Computed values

crystal  space group  system  method  cell length a [angstrom]  lattice parameter c [angstrom]  theoretical density [g cm⁻³]  avg. NN distance r$_{NN}$ [angstrom]  shortest As–neighbor distance in the first coordination shell [angstrom]  distance from As to its farthest first-shell neighbor [angstrom]
Ga$_{5}$Al$_{2}$SbAs$_{6}$  R3m, no. 160  under 8 GPa pressure  DFT-PBEsol  3.925  67.49  5.388  2.390  2.377  2.394